Computed values

Crystal	Case	Theory	Hirshfeld charge on the Zr atom [e]	Hirshfeld charge on the O atom [e]	Hirshfeld charge on each Br atom [e]
gaseous ZrOBr2	name: dibromooxozirconium	ωB97X-D3(BJ)	0.85	-0.44	-0.20